DFT results

According to PBEsol, Ba2CuTeO6 (space group I4/mmm) (+2% biaxial strain in the (110) plane) has a total magnetic moment per atom of 0.09 μ_B/atom.
According to optB88-vdW, Fe$_2$CsSiAs (space group No. 107) (AFM stacking of FM (110) layers) has a total magnetic moment per atom of 0.00 μ_B/atom.